Computed values

cobalt at the coincidence-lattice interface of molybdenum (110) with the nitrogen-terminated (111) face of TiN, most stable site, one solute atom per 0.98 nm², matched at 14:13 surface cells, rotated by 0.8°, TiN strained by 0.2% and -2.7%
functional: r2SCAN
remark: an idealized interface, with no sites tried inside the TiN
nearest Mo neighbor distance of the Co solute: 2.68 Å
nearest N neighbor distance of the Co solute: 3.59 Å
Bader charge on the Co solute atom: -0.30 e
atomic magnetic moment of the Co solute, Hirshfeld partitioning: 1.76 Bohr magnetons
atomic volume of the Co solute (Voronoi): 15.6 Å³